Calculated properties

Calculations on Zn2CdSSe2 (#8) (+1% uniaxial strain along [100]) with r²SCAN+D3(BJ)-ATM yield a mean electronic relative permittivity of 6.168 and a long-wavelength refractive index (mean over directions) of 2.484.

With r2SCAN meta-GGA, we obtain for In2P2S2TeSe5 (#1) a mean electronic relative permittivity of 6.329 and a long-wavelength refractive index (mean over directions) of 2.516.